DFT results

compound, space group, theory, calculated band gap [eV]
B3ON2F, P21, HSE06, 6.20